Zr4Co2In5 (#10) was studied in DFT (r2SCAN), where its shear modulus equals 61 GPa and its Young's modulus of elasticity equals 151 GPa.

Experiment gives HgCr2S4 (Fd-3m) a density of 5.32 g/cm³ (spinel). spinel mercury chromium sulfide was studied in DFT (r2SCAN), where its density ρ equals 5.27 g cm⁻³, its decomposition energy (negative if stable) equals -39 meV/atom and its E_coh per atom equals 3.60 eV atom⁻¹.